DFT results

Within DFT (PBE), the (001) surface of diamond-cubic Ge [Fd-3m] (8.6 Å film, hydrogen-capped) is found to have a calculated lowest direct bandgap of 1.071 eV.
Within PET-OMAD-S+D3(BJ) (machine-learned potential), an ultrathin sheet of PbSnBr₆ [R3, no. 146] (number of layers: 1) is found to have an energy of cleavage of 0.3 J/m2.
Within DFT (PBE), tantalum on the zirconium site (Ta_Zr) in Hf₂ZrTiO₈ [P4̄2m, no. 111] (1 of 4 replaced) is found to have a total magnetic moment per cell of 1 μ_B and a largest single-site spin moment (m_max) of 0.414 μ_B.
Antimony on the selenium site (Sb_Se) in Ge₃SSeTe [Cm, no. 8] (1 of 4 replaced) was studied in SevenNet-l3i5 (machine-learned potential), where its substitution energy equals 1.0 eV.
Within RPBE, a (112̄0) slab of Ga₂AlP₂Sb (~8 Å thick, indexed on the ordered crystal's axes, outermost Sb replaced by Bi) is found to have an electron affinity χ of 3.8 eV.
Within DFT (PBEsol), a KSr₂AsI₂(112̄0) slab [P6̄m2, no. 187] (6.7 Å thin film) is found to have an E_vac − E_VBM of 2.7 eV.
a SiGe(100) slab [Imm2, no. 44] (d_slab = 7.9 Å, hydrogen termination) was studied in DFT (PBE), where its E_vac − E_VBM equals 4.6 eV.
W₃Mo₂Ru [Amm2, no. 38] was studied in r2SCAN meta-GGA, where its avg. distance from Ru to its 8 NNs equals 2.743 angstrom.